First-principles data

DFT (PBEsol) gives ordered Ge1.5Si1.5N4 (space group Pm) a V/N of 12 A^3/atom.
vdW-DF-C09 predicts that PbSi2CGe2 (space group P3m1) (-1.6% biaxial strain in the (0001) plane) has a density of electronic states g(E) within roughly 0.2 eV on either side of the Fermi level of 0.282 states/eV per atom.
r2SCAN meta-GGA predicts that ScHf3N4 (space group Pm-3m) has a formation energy per atom of -2.1 eV/atom.
DFT (PBE) predicts that ordered BeSe0.5S0.5 (space group P-4m2) has a formation energy per atom of -0.9 eV/atom.